At the mTASK level, Mg4KP3 (R-3m, rhombohedral) shows a hole mass (harmonic mean over directions) of 0.602 m_e.
According to DFT-r2SCAN, Bi2BeK2Cs2 (R3m, rhombohedral) (remark: doubtful) has a hole mass (harmonic mean over directions) of 1.903 m_e.
At the WC level, BaTa2O6 (barium metatantalate) (P-31m, trigonal) shows a hole mass (harmonic mean over directions) of 1.105 m_e.
At the DFT-r2SCAN level, SnZn3TeSe3 (Pm) (remark: doubtful) shows a hole mass (harmonic mean over directions) of 0.689 m_e.
At the DFT (LDA) level, Sc3In2Al2N7 (R-3m) shows a hole mass (harmonic mean over directions) of 0.577 m_e.
At the DFT (LDA) level, SnBa5S6 (C2/m, monoclinic) (remark: doubtful) shows a hole mass (harmonic mean over directions) of 1.811 m_e.
According to TASK, AlGaBAs3 (C2221, orthorhombic) has a hole mass (harmonic mean over directions) of 0.237 m_e.
According to PBEsol+D3, Cd2CaLi2Te4 (C2/m, monoclinic) has a hole mass (harmonic mean over directions) of 0.431 m_e.
At the LAK level, Al3GaAs2Sb2 (Cm, monoclinic) shows a hole mass (harmonic mean over directions) of 0.202 m_e.
At the SG4 level, Cd2Mg2Se3Te (Pm, monoclinic) shows a hole mass (harmonic mean over directions) of 0.303 m_e, a shear modulus (Hill average) of 13.11 GPa, a Young's modulus (Hill average) of 35.87 GPa, a Poisson's ratio (Hill average) of 0.369 and a longitudinal speed of sound in a polycrystal of 3.688 km/s.
According to r²SCAN+D3(BJ)-ATM, K2RbFrOBr2 (I4mm, tetragonal) (remark: doubtful) has a hole mass (harmonic mean over directions) of 1.766 m_e.
At the optB88-vdW level, Au2KCs3AsP (Pm, monoclinic) shows a hole mass (harmonic mean over directions) of 1.440 m_e and an energy of mixing from Cs3KAu2P2 and Cs3KAu2As2 in the Pm structure of 3.140 meV/atom.
At the mTASK level, SnSbSe3 (R-3, rhombohedral) (remark: doubtful: the gap is so narrow that the bands may be inverted) shows a hole mass (harmonic mean over directions) of 0.181 m_e.
According to DFT-r2SCAN, Sr2OBrI (C2/m, monoclinic) (remark: doubtful) has a hole mass (harmonic mean over directions) of 3.567 m_e.
According to DFT-PBEsol, RbCsGeF4Br2 (I-4m2, tetragonal) (remark: doubtful) has a hole mass (harmonic mean over directions) of 3.032 m_e.
At the DFT-r2SCAN level, ordered Cs2Se0.5Te0.5 (P4/mmm, tetragonal) (remark: doubtful) shows a hole mass (harmonic mean over directions) of 2.216 m_e.